With rev-vdW-DF2//r2SCAN+rVV10, we obtain for the reaction O-[C8H11O2Si]* + MoCl5 → O-MoCl4* + [C8H11O2Si]Cl at a full inhibitor layer of trimethoxy(phenyl)silane (bound by SiPh(OMe)3 + H* → SiC8H11O2* + CH4O; 2.1 per nm²), less one molecule per cell, on a-SiO$_{2}$ with a surface OH coverage of 4.1 per nm² (1.45 nm² of surface per supercell) (remark: not checked against measurements; one patch of a glass that a learned potential made; the reference layer relaxed to a lower form; the slab has a lower form) an apparent barrier (transition state vs. separated reactants) of 1.37 eV, an activation barrier from the adsorbed state of 2.36 eV, a reaction energy from the separated reactants to the adsorbed products of 0.11 eV and a reaction energy from the separated reactants to the separated products of 0.41 eV.